With DD-r2SCAN, we obtain for Li at the In position in c-indium oxide (In site, CN = 6 (O), d_avg = 2.19 Å, M = 1 μB (q = -1), 0 μB (q = -2)) (remark: one charge is never the lowest (negative U)) a double acceptor level (-1/-2) above Ev of 1.95 eV and a double acceptor level (-1/-2) below Ec of 1.57 eV.
With r2SCAN+rVV10, we obtain for the reaction Si-C + NH3 → Si-NH2 + H-C of one molecule with one Si-C bond in a-SiCN:H with 39 at.% H (modeled as Si₃₆N₂₂C₂₈H₅₄) (for one 1.89 Å bond chosen to give a low-energy product, with 1 H, 1 N and 2 C around the Si under attack and 1 H plus 3 Si around the leaving C, at 90°, 110° and 146° to the bond) (remark: barely checked against measurements; the glass is a bond-switching model; probably about 0.2 eV too low, to judge by coupled cluster on molecules) a saddle-point energy (isolated molecule + pristine glass taken as zero) of 1.45 eV and a barrier to reaction from the molecule's energetically most favourable state beside the bond of 1.91 eV.
With transition-state theory on optB88-vdW//r2SCAN+rVV10, we obtain for H2 adsorbed on methylated amorphous SiO2 (a model of SiOCH), with 2.8 Si-CH3 and 1.4 OH per nm², carrying the product of O-H* + Ru(tmm)(CO)3 → O-Ru(CO)3(tmm·H)* (cell footprint 1.45 nm²) (remark: not checked against measurements; one patch of a glass that a learned potential made; the precursor's own reaction is doubtful; the slab may have a lower form) a base-10 logarithm of the rate constant for desorption of the intact molecule in s⁻¹ at 150 °C of 12.6, a base-10 logarithm of the rate constant for desorption of the intact molecule in s⁻¹ at 250 °C of 12.6, a base-10 logarithm of the rate constant for desorption of the intact molecule in s⁻¹ at 350 °C of 12.6 and a base-10 logarithm of the rate constant for desorption of the intact molecule in s⁻¹ at 450 °C of 12.6.
With HSE06-D3//r2SCAN+rVV10, we obtain for SF6 adsorbed on bare InP(110) (coverage 0.68 per nm², intact) (remark: the same calculation in r2SCAN+rVV10 missed its lab check; at best metastable, as a reacted form is lower in r2SCAN+rVV10) an E_ads (negative for stable adsorption) of -0.29 eV.
Calculations on the aqueous cleavage of the Ga-P bond of Ga(OH)2(H2O)-PH2 (a cluster model of GaP) by water (1 further explicit water, in pure water, hydrolysis) with ωB97M-V/SMD//B3LYP-D4 (remark: this method missed its lab check; the change with temperature is unreliable; the metal has fewer neighbors than in many solids, so may react far more easily than its film; the metal may hold too few waters; ωB97M-V's barriers on metals are below measured ones) yield an overall free-energy barrier ΔG‡ (80 °C, largest climb from the reactants or any earlier minimum) of 83.8 kJ/mol, a log10 of the pseudo-first-order Eyring rate constant per bond in s⁻¹ at 80 °C in pure water of 0.5, an overall free-energy barrier ΔG‡ (160 °C, largest climb from the reactants or any earlier minimum) of 96.2 kJ/mol and a log10 of the pseudo-first-order Eyring rate constant per bond in s⁻¹ at 160 °C in pure water of 1.4.
Calculations on the decomposition of adsorbed SiHN(C(CH₃)(NCH(CH₃)₂))(CH(CH₃)₂) to adsorbed N,N'-diisopropylacetamidinate and adsorbed SiH on Cu(111) (iPr-amd: N,N'-diisopropylacetamidinate) with rev-vdW-DF2 (remark: this method missed its lab check) yield a forward barrier Ea,fwd, referenced to the adsorbed reactant of 0.56 eV.
With r2SCAN+rVV10, we obtain for the reaction hexyne → C6H9* + H* (by C-H scission, with the H going to the surface's N; hexyne = 3-hexyne) on bare TiN(100) slab (cell footprint 1.16 nm²) a Bader net atomic charge of the reacting Ti at the saddle point of 1.86 e, a Bader net atomic charge of the reacting N at the saddle point of -1.73 e, a Bader net atomic charge of the reacting C at the saddle point of -0.16 e and a Bader net atomic charge of the reacting H at the saddle point of 0.32 e.
With ωB97M-V/SMD//B3LYP-D4 with no outer waters, we obtain for the aqueous conversion of [Fe(C2H3O2)2(H2O)4]⁺ (octahedral, sextet, ligand bound by 2 carboxyl O) to [Fe(C2H3O2)2(H2O)3]⁺ (pentagonal bipyramidal, sextet, ligand bound by 4 carboxyl O) (balanced by liquid water; ligand, in any protonation state: acetate) (remark: not checked against measurements) a standard Gibbs energy change (ΔG°, 25 °C) of -7.2 kJ/mol.
With r2SCAN, we obtain for oxygen interstitial (O_i) in a-InGaZnO₄ quenched at a rate of 270 K/ps (at a site where it rests at charge 0 as a peroxide ion, with O bonded to Ga at 2.05 Å, and O bonded to Zn at 1.98 Å, In at 2.28 Å, In at 2.29 Å) (remark: a learned potential made the glass; not checked against measurements, and a related check on crystals missed; one site in one model; includes a lasting rearrangement of the glass) a transition level (0/-2) above Ev of 0.43 eV.
With optB86b-vdW on r2SCAN geometries, we obtain for vacancy-mediated W diffusion in nickel monoaluminide in Pm3̄m, no. 221 (at an Al lattice site with a paired Al vacancy, rich limits bounded by the pure elements or by spontaneously forming vacancies, no competing compounds included) (remark: the same calculation in r2SCAN missed its lab check; diffusion in real samples may be far faster) a Ni-rich activation energy for diffusion via equilibrium vacancies of 2.98 eV and an Al-rich activation energy for diffusion via equilibrium vacancies of 4.05 eV.
With r2SCAN, we obtain for an O atom (bonded to 1 Ga and 3 Zn; 3.86 Å from the defect) at interstitial H (charge +1; as a hydroxyl; nearest metals Zn at 2.5 Å, In at 2.5 Å, Ga at 2.6 Å, Zn at 2.7 Å and Zn at 3.0 Å) in amorphous indium gallium zinc oxide with an atomic ratio of In:Ga:Zn = 5:1:6 (remark: such values missed their lab check; a learned potential made the glass; includes a lasting rearrangement of the glass) an electric quadrupole coupling constant C_Q of the O-17 nucleus of -2.72 MHz and a η (EFG) of 0.28.
With ωB97M-V//ωB97X-D3(BJ), we obtain for the gas-phase ion-pair formation e⁻ + RuCpCl(CO) → RuCpCl⁻ + CO⁺ + e⁻ (remark: not checked against measurements; a ground state's spin is unsure) a thermochemical reaction threshold ΔE(0 K) of 14.69 eV.
With HSE06 on r2SCAN geometries, we obtain for Zn-substituted GaN (P63mc, Ga-site dopant fraction 2.08%, dopant density 9.2×10²⁰ cm⁻³) (neutral dopants arranged periodically, fixed undoped r2SCAN cell, without spin-orbit interaction) (remark: not checked against measurements) a Fermi level position below the valence band maximum of 0.121 eV and an E_CBM − EF of 3.217 eV.
With HISS, we obtain for substitutional carbon (C_O) with additional fluorine near the a-Al₂O₃/a-InGaZnO₄ heterointerface (distance from interface 1 into the amorphous InGaZnO₄: 2.8 Å) (remark: one site in one model; includes a wider rearrangement of the stack; an unsure charge correction; not checked against measurements) a binding energy of F relative to a free F atom (positive if bound), charge state +4 before and after binding of 3.44 eV, a binding energy of F relative to a free F atom (positive if bound), Fermi level at the VBM of amorphous InGaZnO₄ of 3.44 eV, a binding energy of F relative to a free F atom (positive if bound), Fermi level at midgap of amorphous InGaZnO₄ of 3.84 eV and an Eb(F) at EF = EC of a-InGaZnO₄ (vs. free F atom, Eb > 0 means bound) of 5.62 eV.
Calculations on the gas-phase abstraction InCl3 + H → InCl2 + HCl with ωB97X-D3(BJ) yield a Δ‡S at 298 K and 1 bar (doublet PES, referenced to separated reactants) of -84.7 J/(mol K) and a zero-point energy correction to the activation enthalpy from separated reactants (doublet pathway) of 9.1 kJ/mol.
With PBEsol on HSE06 geometries, we obtain for Mn on Si's site in beta-Si3N4 in P63/m (charge -1, spin 2, about Cs symmetry, nucleus: N with 2 Si at 1.69 Å and 1 Mn at 1.89 Å, 1.89 Å from the atom with the most spin) an isotropic hyperfine parameter A_iso of ¹⁴N of -0.61 MHz, a ¹⁴N anisotropic hyperfine constant b (A∥ = a + 2b) of 1.02 MHz, a ¹⁴N NQCC of -1.58 MHz and an atomic spin population (Voronoi partitioning) of 0.091 electrons.
Calculations on Hf(NEt2)4 adsorbed on amorphous HfO2 with 6.7 OH per nm² (coverage 0.42 per nm², reacted: HfC16H41N4 (with H from the surface, on O)) with RPBE-D3//r2SCAN+rVV10 (remark: not checked against measurements; one small patch, and a learned potential made the glass; other products may be lower) yield a reactive adsorption energy E_ads vs. gas-phase adsorbate (more negative = stronger binding) of -1.96 eV.
Calculations on perovskite-structured SrZrO₃ ((001) film, -3% epitaxial strain, P21/m phase, pseudocubic a ≤ b, monodomain, at constant strain and T = 0 K) with r2SCAN+rVV10 with PBEsol's Born charges and ε∞ (remark: not checked against measurements) yield a cross-plane relative permittivity εr from the D–E chord between ±1 MV/cm of 54.3, a change in out-of-plane polarization from 0 to 1 MV/cm of 4.72 μC cm⁻² and a stored energy density at an out-of-plane field of 1 MV/cm of 2.34 J/cm³.
Calculations on a gain peak (mostly the Si-H stretch of SiH bonded to three Si) in the infrared difference spectrum (after less before, reacting groups only, field normal to the surface, 20 cm-1 line width) of the step SiH2Cl2(g) → SiHCl2* + H* (at two bonded surface atoms (bare Ge and bare Ge)) on otherwise H-covered Si(110) (1.3 nm² cell) with r2SCAN+rVV10 (remark: the product may have lower forms) yield a harmonic vibrational frequency of 2167 1/cm.
With B3LYP-D4/C-PCM, we obtain for the first transition state in the aqueous cleavage of the Si-O bond of Si(NHSiH3)2(OH)-OSiH3 (a cluster model of silicon oxynitride) by HF with H3O⁺ (3 further explicit waters, etchant at 1 mol/L, its parts already together, associative path; at this point: Si-F forms and H transfer) a Si(central)–O(leaving) bond length of 1.618 Å, a magnitude of the imaginary wavenumber of 60 1/cm, a length of the forming Si–F bond of 2.592 Å and an angle between the incoming and leaving groups at the reaction center of 77 degrees.
Calculations on interstitial Cl in Al7BN8 in Cm (an ordered alloy) with r2SCAN (remark: the spin is unsure; a lower state may be missing; the guest may have taken a host atom's site) yield an unpaired electron count at charge +2 of 1, an unpaired electron count at charge +1 of 0.0 and a Cl site-projected magnetic moment inside the PAW augmentation sphere, defect charge +2 of 0.00 Bohr magnetons.
With ωB97M-V/SMD//B3LYP-D4, we obtain for the aqueous cleavage of the Hf-O bond of Hf(OH)3-OAl(OH)2(H2O) (a cluster model of doped or mixed HfO2) by F⁻ (3 further explicit waters, etchant at 1 mol/L, a path on which the metal first binds the new group) (remark: this method missed its lab check; the metal has fewer neighbors than in many solids, so may react far more easily than its film; the metal may hold too few waters; ωB97M-V's barriers on metals are below measured ones; forms with a further bridge, which can be much lower, were left out) an overall free-energy barrier ΔG‡ (25 °C, largest climb from the reactants or any earlier minimum) of 57.0 kJ/mol and a log10 of the Eyring rate constant per bond (s⁻¹) at 25 °C and 1 M etchant of 2.8.
Calculations on H atom transfer from adsorbed SiH₂I₂ to the Si-terminated CoSi₂(111) surface, leaving SiHI₂* with RPBE//rev-vdW-DF2 (remark: not checked against measurements) yield a ΔE of reaction with adsorbates at infinite separation of -0.93 eV.
With r2SCAN on r2SCAN+rVV10 geometries, we obtain for a surface Mo atom (bonded to 10 Mo, and to F of the adsorbate; 0.1 Å above the adsorbate-free surface's top heavy atom; one of 5 alike) beside reacted SiF4 (split into F3Si (on Mo) and F (on Mo)) on clean Mo(110) (0.89 nm⁻² coverage) (remark: other products may be lower) a Bader effective charge of molybdenum in the ground state of 0.14 e, a Q_Bader of Mo (final state, incl. core-hole charge) of -0.29 e and a range of initial-state Mo 3d5/2 core-level shifts among like atoms (max − min) of 0.06 eV.